Calculations on the reaction CHClBr$_2$(g) → CHBr$_2$(g) + Cl(g) with ωB97M-V//ωB97X-D3(BJ) (remark: not checked against measurements) yield a D_0 of 3.21 eV.
Calculations on the GeF$_2$(OH) + OH dissociation channel of the isolated GeF$_2$(OH)$_2$ molecule with CCSD(T)//ωB97X-D3(BJ) (remark: not checked against measurements) yield a D_0 of 4.59 eV.
Calculations on the gas-phase dissociation GeCl(NMe2) → Ge(NMe2) + Cl with CCSD(T)//ωB97X-D3(BJ) (remark: not checked against measurements) yield a D_0 of 4.16 eV.
With PBE0-D3(BJ)//ωB97X-D3(BJ), we obtain for the reaction WO$_2$(NH$_2$)$_2$(g) → WO(NH$_2$)$_2$(g) + O(g) (remark: not checked against measurements) a D_0 of 7.16 eV.
With CCSD(T)//ωB97X-D3(BJ), we obtain for the gas-phase dissociation HfCpH3 → HfH3 + Cp (remark: not checked against measurements) a D_0 of 5.02 eV.
Calculations on the gas-phase dissociation Te(NMe2)2 → Te(NMe2) + NMe2 with PBE0-D3(BJ)//ωB97X-D3(BJ) (remark: not checked against measurements) yield a D_0 of 1.64 eV.
Calculations on the reaction TeO$_2$F(g) → TeOF(g) + O(g) with r2SCAN-D4//ωB97X-D3(BJ) (remark: not checked against measurements) yield a D_0 of 2.67 eV.
With CCSD(T)//ωB97X-D3(BJ), we obtain for the reaction MoSCl$_3$(g) → MoSCl$_2$(g) + Cl(g) (remark: not checked against measurements; some of this molecule's thresholds have a large triples correction) a D_0 of 3.36 eV.
Calculations on the gas-phase dissociation RhCp(PH3) → Rh(PH3) + Cp with PBE0-D3(BJ)//ωB97X-D3(BJ) (remark: not checked against measurements; a ground state's spin is unsure) yield a D_0 of 2.88 eV.
With r2SCAN-D4//ωB97X-D3(BJ), we obtain for the gas-phase dissociation SnClI3 → SnI3 + Cl (remark: not checked against measurements) a D_0 of 3.30 eV.
With r2SCAN-D4//ωB97X-D3(BJ), we obtain for the gas-phase dissociation GeH3Et → GeH3 + C2H5 (remark: not checked against measurements) a D_0 of 2.88 eV.
With ωB97M-V//ωB97X-D3(BJ), we obtain for the reaction MnO$_2$F(g) → MnO$_2$(g) + F(g) (remark: not checked against measurements; a ground state's spin is unsure) a D_0 of 4.26 eV.
Calculations on the gas-phase dissociation Ta(NtBu)(NEtMe)3 → Ta(NtBu)(NEtMe)2 + NEtMe with r2SCAN-D4//ωB97X-D3(BJ) (remark: not checked against measurements) yield a D_0 of 3.75 eV.
With CCSD(T)//ωB97X-D3(BJ), we obtain for the gas-phase dissociation Mg(OH)(OEt) → Mg(OEt) + OH (remark: not checked against measurements) a D_0 of 4.71 eV.
Calculations on the SeCl + NCO dissociation channel of the isolated SeCl(NCO) molecule with PBE0-D3(BJ)//ωB97X-D3(BJ) (remark: not checked against measurements) yield a D_0 of 2.50 eV.
Calculations on the gas-phase dissociation WCp(CO)2(NO) → WCp(CO)2 + NO with PBE0-D3(BJ)//ωB97X-D3(BJ) (remark: not checked against measurements; a ground state's spin is unsure) yield a D_0 of 4.14 eV.